DFT results

We ran r2SCAN+U+rVV10 on a neutral vacant Ti site (Va_Ti) in TiOCl [Pmmn, No. 59] (in the titanium-rich limit) and found that its variation of the total magnetic moment is 2 μB.
When a F-for-O substitution (F_O) in Y2Mo3O12 [P-42_1m, No. 113] (Wyckoff position 8f (0.04, 0.81, 0.1)) is calculated with r2SCAN with HSE06 band edges, the PL band width W(300 K) for hole capture by the 0 state is 0.76 eV.
When the (001) surface of diopside (CaMgSi2O6) [C2/c] (ending in half a plane of O over O, from the bulk band edges) is calculated with DFT (r2SCAN), the valence band maximum below the vacuum level is 7.51 eV.
When a K interstitial (K_i) in K3P6N11 [P4_132, No. 213] is calculated with r2SCAN with HSE06 band edges, the ZPL position for hole capture by a center of charge 0 is 4.96 eV, the structural relaxation energy after a defect of charge 0 captures a hole is 0.35 eV, the peak emission energy Eem for hole capture at charge 0 (if radiative) is 4.61 eV and the PL band width W(300 K) for hole capture by the 0 state is 0.32 eV.
We ran DFT (r2SCAN) on He interstitial migration in AlN (q=0) and found that its migration energy along [0 0 1] is 1.76 eV and its 3D migration energy Em (upper bound) is 2.12 eV.
When interstitial Ge in K2NiF4-type Ca2GeO4 [I4/mmm] is calculated with r2SCAN with HSE06 band edges, the unpaired electron number in the q = +4 state is 0.00, the unpaired electron number in the q = +2 state is 0.00, the unpaired electron number in the q = 0 state is 0.00, the unpaired electron number in the q = -1 state is 1 and the unpaired electron number in the q = -2 state is 0.00.
We ran DFT (r2SCAN) on CdZn4Se5 [I-4m2, No. 119] and found that its shortest Zn–Se bond length is 2.46 Å and its shortest Cd–Se bond length is 2.63 Å.
We ran r2SCAN+U on a learned potential's paths on Zn interstitial migration in Zn2MnTa2O8 [C2/c, No. 15] (ion charge: 2, path: the easiest) and found that its diffusion energy barrier is 0.87 eV.